compound, system, theory, remark, log10 of the ratio of the uptake rate on Ru(0001) to that on HfO2 at 150 °C, log10 of the ratio of the uptake rate on Ru(0001) to that on HfO2 at 250 °C, log10 of the ratio of the uptake rate on Ru(0001) to that on HfO2 at 350 °C
bare Ru(0001) versus amorphous HfO2 with 6.7 OH per nm², "initial uptake of tetrakis(ethylmethylamido)hafnium with no inhibitor, precursor at 10 Pa", transition-state theory on optB88-vdW//r2SCAN+rVV10 (no better than guessing on published processes), "r2SCAN+rVV10 missed its lab check on sticking probabilities; first steps on ideal surfaces, not a film's selectivity; one patch of a glass that a learned potential made; this approach missed its lab check on selectivity; uptake on HfO2 may be too high; uptake on Ru(0001) may be too high", 0.0, 0.0, 0.0